Formula & Space group & Case & Method & Remark & Result \\
\hline
Sr-Sn co-doped wurtzite GaN with 8.33% Sr and 8.33% Sn on the cation sites & - & no applied stress, one SQS realization with cell contents Ga40Sr4Sn4N48, uniformly poled (one domain) & LDA & not checked against measurements & elastic stiffness constant C11 296 GPa; elastic stiffness constant C12 126 GPa; elastic stiffness constant C13 103 GPa; elastic stiffness constant C33 318 GPa; elastic stiffness constant C44 77 GPa \\
Ti2AlN & P63/mmc & F migration by the interstitial mechanism & RPBE on rescaled r2SCAN geometries & not checked against measurements & activation energy for migration in the (001) plane neglecting zero-point energy 1.05 eV; ZPE-corrected (001) in-plane migration barrier (ZPE from r2SCAN) 1.04 eV \\
amorphous InGaZnO4 (cooled at 3 K/ps) & - & O atom (neighbours Ga at 1.83 Å (which has 4 O), Zn at 1.98 Å (5 O), Zn at 2.02 Å (4 O), In at 2.24 Å (6 O); 2.24 Å from the defect) at an O vacancy (charge +2; the missing O was bonded to 2 Ga and 2 Zn; nearest metals Ga at 2.1 Å, Zn at 2.2 Å, Zn at 2.3 Å, Ga at 2.4 Å and In at 3.4 Å), 1 eV broadening, energy scale calibrated to ZnO's measured peak & r2SCAN with a full core hole & such values missed their lab check; a learned potential made the glass & oxygen K-edge XAS onset (0.25 Mb cross-section threshold) 532.02 eV; centre of gravity of the oxygen K-edge X-ray absorption spectrum over 528–548 eV 539.12 eV; location of the 1st of 4 maxima in the O K-edge absorption cross-section 534.7 eV; O K-edge absorption peak energy (2nd of 4 peaks) 536.3 eV; energy of the 3rd of 4 peaks in the O K-edge XAS spectrum 537.9 eV; O K-edge XAS peak position (4th of 4 peaks) 540.6 eV \\
O vacancy near the interface between monoclinic HfO2(001) and amorphous SiO2, HfO2 on top & - & 2.2 Å into the amorphous SiO2 from interface 1, total charge 0, reaction: among the atoms of Si-Si + HCl, a step that breaks Si-Si and Cl-H and forms Hf-Cl, Hf-O, Si-Cl, Si-O and Si-H & RPBE + transition-state theory with a kT/h prefactor & one path at one site in one model; a more direct path may be much lower; HSE06 and r2SCAN have different tops; r2SCAN's zero-point terms may not suit the hybrids; not checked against measurements & log10 kf (kf in s⁻¹, ZPE-corrected) at 125 °C -8.0; log10 kf (kf in s⁻¹, ZPE-corrected) at 400 °C 0.8; log10 of the reverse-reaction rate per second with zero-point vibrational energy correction, 125 °C -22.3; log10 of the reverse-reaction rate per second with zero-point vibrational energy correction, 400 °C -7.7 \\
amorphous In-Zn-O with In:Zn = 2:1 & - & In atom (with a share of the trapped electrons; neighbours O at 2.08, 2.25, 2.36 and 2.49 Å; nearest metal Zn at 2.76 Å; 1.8 Å from the defect) at an O vacancy with one H 4.4 Å away (charge -1; as H on metal; the missing O was bonded to 2 In and 2 Zn; the metals nearest to the vacant site are In at 1.8 Å, In at 2.0 Å, Zn at 2.2 Å, Zn at 3.2 Å and In at 3.5 Å) & r2SCAN & such values missed their lab check, which had only other elements; a learned potential made the glass; the structure isn't a minimum in HSE06; it may ionize in a larger cell; metals trap two of the electrons, and in HSE06 such forms are almost never as stable as charge +1 & quadrupole coupling constant C_Q of ¹¹⁵In -255 MHz; asymmetry parameter of the nuclear quadrupole interaction 0.62 \\
reaction Hf(CH3O)(MeCp)2(NH2)* → Hf(MeCp)2(NH2)* + CH3O* on Hf/N-terminated HfN(100) & - & - & harmonic transition-state theory on rev-vdW-DF2 & this method missed its lab check on barriers & log10(k1/s⁻¹), forward step, T = 200 °C -0.3; log10(k1/s⁻¹), forward step, T = 300 °C 1.9; log10(k1/s⁻¹), forward step, T = 400 °C 3.5; log10 kb (s⁻¹ per site, unit coverages) at 300 °C 4.3 \\
monoclinic ZrO2 & P21/c & C on O's site next to F on O's site, charge 0, spin 1/2, on the O site with 4 Zr at a mean 2.21 Å and the O site with 3 Zr at a mean 2.09 Å, about C1 symmetry, nucleus: Zr with 6 O at 2.08 to 2.26 Å and 1 C at 2.27 Å, 2.27 Å from the atom with the most spin & HSE06 & this charge is never the stable one & CQ(⁹¹Zr) -22.9 MHz; nuclear quadrupole coupling asymmetry η 0.56; local spin population from Voronoi analysis 0.033 electrons; s-orbital spin population in the atom's PAW sphere 0.007 electrons; p-orbital spin population in the atom's PAW sphere 0.004 electrons; d-orbital spin population in the atom's PAW sphere 0.016 electrons \\
wurtzite gallium nitride & - & Ta interstitial defect (Ta_i), total magnetization (μB): 1 for q = +4, 0 for q = +3, metastable minimum for q = +4 & HSE06 & the same atoms are lower as another defect; an unsure charge correction; such values missed their lab check & emission bandwidth at 0 K for electron capture by a center of charge +4 0.41 eV \\
gas-phase oxidative addition Rh(EtCp)(CO) + PH3 → RhH(EtCp)(PH2)(CO) & - & - & PW6B95-D3(BJ)//ωB97X-D3(BJ) & the same calculation in ωB97M-V missed its lab check on transition metals' reaction enthalpies & 298 K reaction enthalpy -164.9 kJ/mol \\
amorphous Si3N4 with 4.3 F and 4.3 NH per nm² & - & etch step (*N)SiF3 + ClF3(g) → *N(ClF2) + SiF4(g) (ClF3 breaking the last Si-N back bond; once the site has reacted with 2 HF), at the Si that starts bonded to F at 1.57, F at 1.58, F at 1.58 and N at 1.67 Å, whose 1.67 Å bond breaks, 1.16 nm² cell & RPBE//r2SCAN+rVV10 & not checked against measurements; one patch of a glass that a learned potential made; one site of one small amorphous model; the surface is metastable, as it has a lower form & reactant adsorption energy (negative if bound) 0.20 eV \\
m-hafnium oxide & - & Li-for-Hf substitution (Li_Hf), q = -1, point group C1 & r2SCAN & - & average Li–O bond length over 2 bonds to the defect Li 1.979 Å; O-O bond distance at the defect site 1.486 Å; total spin moment m_spin 0 Bohr magnetons \\
amorphous Ga-Zn-O with Ga:Zn = 1:1 & - & O atom (bonded to 1 Ga and 2 Zn; 3.26 Å from the defect) at an O vacancy with one H 3.9 Å away (charge -1; as H on metal; the missing O was bonded to 3 Ga; the metals nearest to the vacant site are Ga at 1.3 Å, Ga at 1.5 Å, Zn at 1.8 Å, Zn at 3.2 Å and Zn at 3.3 Å) & HSE06 on r2SCAN geometries & such values missed their lab check; a learned potential made the glass; metals trap two of the electrons & ¹⁷O quadrupolar coupling constant C_Q 5.81 MHz \\